Calculated properties

Formula	System	Theory	Remark	Result
grain-boundary Zn in fcc Cu (Σ19 symmetric tilt, (331) plane, [11̄0] axis)	substituting for Cu 2.3 Å from the boundary plane, one solute atom per 1.11 nm²	r2SCAN meta-GGA	this method missed its lab check	segregation energy relative to a substitutional site in bulk Cu (negative = favorable segregation) -0.08 eV
F at the Cu(111)‖3C-SiC(111) coincidence interface, SiC being Si-terminated	one solute atom per 0.72 nm², matched at 13:9 surface cells, rotated by 13.9°, SiC strained by -1.4% and -1.4%	RPBE	not checked against measurements; an idealized interface, with no sites tried inside the SiC	lowest segregation energy, referenced to a substitutional site in bulk Cu (negative values favour segregation) -2.25 eV